Simulation summary

Formula, Symmetry, Method, Result
orthorhombic Li8BaAu, #38, r2SCAN+rVV10, highest zone-centre vibrational wavenumber excluding the longitudinal-optical (LO) shift 362 1/cm; lowest optical phonon frequency 44 1/cm; Ba vibrational wavenumber (in phase with its own images) 62 1/cm
orthorhombic SrCa3Pd, #39, r²SCAN, average 700–1350 nm optical absorption per particle volume for a small spherical nanoparticle in water 5.1 μm² per μm³; average 400–700 nm optical absorption per particle volume for a small spherical nanoparticle in water 57.6 μm² per μm³
monoclinic SrMgZn4P4, #10, PBEsol, ΔHf -0.53 eV per atom
CsSrPSe2S2, Pnma, r2SCAN+rVV10, calculated Eg^dir 2.31 eV
AcBiBr6, P-6, HSE06, calculated bandgap 3.13 eV
orthorhombic ZrPtSi, #62, "PBEsol, quasi-harmonic to first order", average linear thermal expansion coefficient at 300 K (PBEsol) 7.8 ×10⁻⁶ K⁻¹; DFT-PBEsol average linear TEC in the range 300–1000 K 8.4 ×10⁻⁶ K⁻¹; average Grüneisen parameter at 300 K (PBEsol) 1.97; thermal pressure coefficient αK_T at 300 K (PBEsol) 4.61 MPa/K
orthorhombic CsTh2Te6, #38, "r2SCAN+rVV10, for the best-conducting or the mean polarisation", "interband onset energy (interband ε₂ = 1, best-conducting or average polarisation) 1.24 eV"
monoclinic KAuS2, #12, HSE06, calculated Eg^dir 2.21 eV
monoclinic TlCuTiTe3, #11, HSE06, calculated Eg^dir 0.62 eV
AcTaO4, I41/a, HSE06, calculated bandgap 6.57 eV
monoclinic MgTeO4, #13, "a calculation of effective masses (r2SCAN on HSE06's structure, without spin-orbit coupling)", direction-averaged hole mass 4.45 m₀; electron density-of-states effective mass 0.40 m₀; electron effective mass in the lightest direction 0.37 m₀; largest principal value of the conduction-band effective mass tensor 0.49 m₀; interband spacing to the next-higher band at the electron band edge 2.46 eV; hole density-of-states effective mass 6.03 m₀
rhombohedral disodium hexachloropalladate (Na2PdCl6), #148, r2SCAN+rVV10, ΔHf -1.30 eV per atom
cubic Na3Hg, #225, r²SCAN, intermediate-to-maximum principal plasma frequency ratio 1
arsenopyrite-type FeAsSe, -, r²SCAN, static k value 26.9
tetragonal ScNi2Al5, #139, PBEsol, phonon-limited resistivity along the most conductive direction at 300 K 8.75 micro-ohm cm; electrical resistivity anisotropy ratio (max/min) 1.86; resistivity of a square wire of width 8 nm at 300 K 19.7 micro-ohm cm
hexagonal strontium zinc oxysulfide (SrZnOS), #186, r²SCAN, density 4.35 g/cc; formation energy ΔEcp relative to the most competing phases -3 meV per atom; E_coh per atom 4.32 eV per atom